DFT (PBE) gives LaYNb2O8 (C2, No. 5) a G_VRH of 33.08 GPa and a Hill Young's modulus EH of 89.44 GPa. PET-OMAD-S (machine-learned potential) gives Cu6AlPb (Pmm2, No. 25) a G_VRH of 42.76 GPa and a Hill Young's modulus EH of 113.7 GPa.